Computed values

evGW0@r2SCAN predicts that InMnGaF6 (P312) (+3% biaxial strain in the (0001) plane) has a theoretical band gap E_g of 6.88 eV.

PBEsol gives ZrNb₃C₄ (Cmmm) a theoretical band gap E_g of 0.00 eV.

PBEsol predicts that HfZrPt₂Ga₄ (Amm2) (at 16 GPa) has a min. optical phonon freq. at Γ (imag. as negative) of 88.52 1/cm.

HSE06+BSE predicts that indium tantalate (F-43m) has an electron–hole binding energy of the lowest direct excitonic state of 1.614 eV, an E_opt (first bright exciton) of 4.534 eV and a refractive index n at 589 nm with electron-hole interaction of 1.665.